The reaction O-H* + Hf(NMe2)4 → O-Hf(NMe2)3* + HNMe2 (Hf(NMe2)4 = tetrakis(dimethylamido)hafnium) at a full inhibitor layer of butyl(dimethylamino)dimethylsilane (bound by SiMe2(nBu)(NMe2) + H* → SiC6H15* + C2H7N; 2.5 per nm²), less one molecule per cell, on a-HfO2 with a surface OH coverage of 6.7 per nm² (1.19 nm² cell, gas at 10 Pa) was studied in transition-state theory on ωB97M-V//r²SCAN+rVV10 (remark: not checked against measurements; one patch of a glass that a learned potential made; with estimated vibrations), where its log10 of the site-normalized net reaction rate in s⁻¹ at 150 °C, with competing channels neglected equals 1.9, its log10 of the site-normalized net reaction rate in s⁻¹ at 250 °C, with competing channels neglected equals 0.2 and its log10 of the site-normalized net reaction rate in s⁻¹ at 350 °C, with competing channels neglected equals -0.9.